crystal & symmetry & theory & result \\
\hline
CdZnHg2STe3 & Amm2, orthorhombic & Stillinger-Weber (force field) & shear modulus (Hill average) 18.97 GPa; Young's modulus (Hill average) 50.32 GPa; highest zone-centre vibration of the computed cell 343.0 cm⁻¹; energy of mixing from CdHg3STe3 and CdZn3STe3 in the Amm2 structure 0.653 meV/atom; Poisson's ratio (Hill average) 0.326; longitudinal speed of sound in a polycrystal 3.273 km/s \\
Cr2MoCo5 & Cmmm & PET-OMat-S (machine-learned potential) & shear modulus (Hill average) 111.7 GPa; Young's modulus (Hill average) 286.4 GPa; highest zone-centre vibration of the computed cell 269.0 cm⁻¹; Poisson's ratio (Hill average) 0.281; longitudinal speed of sound in a polycrystal 6.347 km/s; transverse speed of sound in a polycrystal 3.500 km/s \\